| Crystal | Case | Functional | Remark | Result |
|---|---|---|---|---|
| a-In-Ga-O (cation ratio In:Ga = 2:1) | O atom (of a hydroxyl; neighbours In at 2.10 Å (which has 6 O), In at 2.12 Å (6 O); H at 0.982 Å; 0.98 Å from the defect) at interstitial H (charge +1; as a hydroxyl; nearest metals In at 2.5 Å, In at 2.5 Å, In at 2.6 Å, In at 2.9 Å and Ga at 3.0 Å) | LAK on r2SCAN geometries | such values missed their lab check; a learned potential made the glass; the sign means little, as η is near 1 | electric quadrupole coupling constant C_Q of the O-17 nucleus -5.29 MHz; η$_{Q}$ 0.71 |
| amorphous InGaZnO4 | O atom (bonded to 3 Ga; 2.48 Å from the defect) at an O vacancy holding one H (charge -1; as H on metal; the missing O was bonded to 1 In, 2 Ga and 1 Zn; nearest metals Ga at 1.5 Å, Zn at 1.7 Å, In at 2.4 Å, Ga at 2.5 Å and Ga at 2.9 Å) | HSE06 on r2SCAN geometries | such values missed their lab check; a learned potential made the glass; it may ionize in a larger cell; metals trap two of the electrons, and in HSE06 such forms are almost never as stable as charge +1 | electric quadrupole coupling constant C_Q of the O-17 nucleus 5.30 MHz |
| amorphous In-Ga-Zn oxide (In:Ga:Zn = 3:2:1) | O atom (neighbours Zn at 1.89 Å (which has 4 O), In at 2.02 Å (4 O), In at 2.11 Å (5 O); 3.56 Å from the defect) at an O vacancy holding one H (charge +1; as H on metal; the missing O was bonded to 1 In, 2 Ga and 1 Zn; nearest metals Ga at 1.8 Å, In at 2.0 Å, Ga at 2.6 Å, Zn at 3.1 Å and Ga at 3.2 Å) | LAK on r2SCAN geometries | such values missed their lab check; a learned potential made the glass | electric quadrupole coupling constant C_Q of the O-17 nucleus 4.01 MHz; η$_{Q}$ 0.67 |
| amorphous In-Ga-Zn oxide (In:Ga:Zn = 2:1:3) | O atom (bonded to 3 In and 1 Zn; 2.77 Å from the defect) at an O vacancy (charge 0; the missing O was bonded to 2 In and 2 Zn; nearest metals Zn at 1.4 Å, In at 1.8 Å, Zn at 1.9 Å, In at 2.5 Å and In at 3.5 Å) | LAK on r2SCAN geometries | such values missed their lab check; a learned potential made the glass | electric quadrupole coupling constant C_Q of the O-17 nucleus 2.92 MHz |
| a-InGaZnO (In:Ga:Zn = 2:3:1) | O atom (bonded to 1 In, 1 Ga and 1 Zn; 3.54 Å from the defect) at interstitial H (charge +1; as a hydroxyl; nearest metals Ga at 2.5 Å, Zn at 2.6 Å, Zn at 2.8 Å, In at 2.9 Å and In at 2.9 Å) | DFT-r2SCAN | such values missed their lab check; a learned potential made the glass | electric quadrupole coupling constant C_Q of the O-17 nucleus 5.33 MHz; η$_{Q}$ 0.66 |
| a-InGaZnO (In:Ga:Zn = 1:1:2) | O atom (bonded to 1 In, 1 Ga and 1 Zn; 3.57 Å from the defect) at interstitial H (charge +1; as a hydroxyl; nearest metals In at 2.7 Å, In at 2.8 Å, Zn at 2.9 Å, Zn at 2.9 Å and Ga at 3.1 Å) | HSE06 on r2SCAN geometries | such values missed their lab check; a learned potential made the glass | electric quadrupole coupling constant C_Q of the O-17 nucleus 3.98 MHz |
| a-In-Ga-O (cation ratio In:Ga = 1:2) | O atom (bonded to 1 In and 2 Ga; 2.93 Å from the defect) at an O vacancy holding two H (charge 0; as two H on metals; the missing O was bonded to 2 Ga; nearest metals Ga at 1.7 Å, Ga at 1.9 Å, Ga at 2.6 Å, In at 3.4 Å and In at 3.5 Å) | LAK on r2SCAN geometries | such values missed their lab check; a learned potential made the glass; includes a lasting rearrangement of the glass | electric quadrupole coupling constant C_Q of the O-17 nucleus 4.88 MHz |
| a-InGaZnO (In:Ga:Zn = 2:1:1) | O atom (bonded to 1 In, 1 Ga and 1 Zn; 2.67 Å from the defect) at interstitial H (charge -1; as a hydroxyl; nearest metals Ga at 2.4 Å, In at 2.5 Å, Ga at 2.7 Å, Zn at 2.7 Å and In at 2.7 Å) | LAK on r2SCAN geometries | such values missed their lab check; a learned potential made the glass; metals trap two of the electrons, and in HSE06 such forms are almost never as stable as charge +1; includes a lasting rearrangement of the glass | electric quadrupole coupling constant C_Q of the O-17 nucleus 5.17 MHz |
| a-Ga-Zn-O (cation ratio Ga:Zn = 1:5) | O atom (bonded to 3 Zn; to 4 Zn without the defect; 1.65 Å from the defect) at interstitial H (charge +1; as a hydroxyl; nearest metals Zn at 2.4 Å, Zn at 2.5 Å, Zn at 2.5 Å, Zn at 2.6 Å and Zn at 2.6 Å) | LAK on r2SCAN geometries | such values missed their lab check; a learned potential made the glass | electric quadrupole coupling constant C_Q of the O-17 nucleus 3.41 MHz |
| a-Ga-Zn-O (cation ratio Ga:Zn = 1:1) | O atom (bonded to 2 Ga; to 2 Ga and 1 Zn without the defect; 2.90 Å from the defect) at interstitial H (charge -1; as H on metal; nearest metals Zn at 1.7 Å, Zn at 1.7 Å, Zn at 3.2 Å, Ga at 3.3 Å and Ga at 3.3 Å) | DFT-r2SCAN | such values missed their lab check; a learned potential made the glass; usually not the lowest form at this charge | electric quadrupole coupling constant C_Q of the O-17 nucleus 4.41 MHz; η$_{Q}$ 0.82 |
| a-InGaZnO (In:Ga:Zn = 1:3:6) | O atom (bonded to 2 Ga and 2 Zn at 1.86 to 2.10 Å), non-defective cell, melt-quench realization 8 | DFT-r2SCAN | such values missed their lab check; a learned potential made the glass | electric quadrupole coupling constant C_Q of the O-17 nucleus 2.50 MHz; η$_{Q}$ 0.76 |
| a-In-Zn-O (cation ratio In:Zn = 2:1) | O atom (bonded to 3 In and 1 Zn; 2.58 Å from the defect) at interstitial H (charge -1; as a hydroxyl; nearest metals Zn at 2.5 Å, Zn at 2.6 Å, In at 2.7 Å, In at 2.8 Å and In at 2.9 Å) | LAK on r2SCAN geometries | such values missed their lab check; a learned potential made the glass; metals trap two of the electrons, and in HSE06 such forms are almost never as stable as charge +1; includes a lasting rearrangement of the glass | electric quadrupole coupling constant C_Q of the O-17 nucleus 3.19 MHz |
| a-In-Zn-O (cation ratio In:Zn = 1:5) | O atom (bonded to 1 In and 3 Zn at 1.93 to 2.23 Å), non-defective cell, melt-quench realization 4 | HSE06 on r2SCAN geometries | such values missed their lab check; a learned potential made the glass; the sign means little, as η is near 1 | electric quadrupole coupling constant C_Q of the O-17 nucleus -2.56 MHz |
| amorphous Ga-Zn oxide (Ga:Zn = 1:2) | O atom (bonded to 1 Ga and 3 Zn; 3.12 Å from the defect) at an O vacancy (charge 0; the missing O was bonded to 4 Zn; nearest metals Zn at 1.4 Å, Zn at 1.4 Å, Zn at 1.7 Å, Zn at 3.1 Å and Zn at 3.4 Å) | DFT-r2SCAN | such values missed their lab check; a learned potential made the glass | electric quadrupole coupling constant C_Q of the O-17 nucleus -2.13 MHz; η$_{Q}$ 0.56 |
| a-InGaZnO (In:Ga:Zn = 2:1:2) | O atom (bonded to 2 In and 1 Ga; 3.82 Å from the defect) at interstitial H (charge -1; as H on metal; nearest metals Ga at 1.7 Å, In at 1.8 Å, Zn at 3.0 Å, In at 3.0 Å and Zn at 3.1 Å) | HSE06 on r2SCAN geometries | such values missed their lab check; a learned potential made the glass; usually not the lowest form at this charge; includes a lasting rearrangement of the glass | electric quadrupole coupling constant C_Q of the O-17 nucleus 5.27 MHz |
| amorphous Ga-Zn oxide (Ga:Zn = 5:1) | O atom (bonded to 2 Ga and 1 Zn at 1.87 to 1.99 Å) (the higher in coupling of 2 such), defect-free, quenched sample 7 | DFT-r2SCAN | such values missed their lab check; a learned potential made the glass | electric quadrupole coupling constant C_Q of the O-17 nucleus 5.43 MHz; η$_{Q}$ 0.60 |